Simulation summary

crystal & symmetry & system & functional & result \\
\hline
Pt$_{4}$NiCu$_{5}$ & C2/m & (100) facet, 13.0-Å-thick slab & r²SCAN & magnetization M 0.16 μB per atom \\
Mg$_{2}$HgSe$_{3}$ & Cc & (010) facet, 12.7-Å-thick slab & MACE-MPA-0 (machine-learned potential) & surface energy 0.28 J m-2 \\